crystal; system; method; remark; result
electron-impact ion-pair formation from gas-phase GaCl2(OSiH3) giving GaCl(OSiH3)⁺ and Cl⁻; -; PBE0-D3(BJ)//ωB97X-D3(BJ); not checked against measurements; thermodynamic threshold (T = 0 K) 8.46 eV
perovskite-type SrTiO3/BaZrO3 superlattice with (001) interfaces; alternating 2 and 2 cation planes, zero stress; PBEsol; not checked against measurements; formation energy relative to 0.5 perovskite SrTiO3 + 0.5 perovskite BaZrO3 115.9 meV per formula unit